First-principles data

rhombohedral GeSi<sub>5</sub>C<sub>5</sub>Sn [No. 146], -1% biaxial strain parallel to (0001) by PET-OMAD-S (machine-learned potential) => average volume per atom 12.4 A^3/atom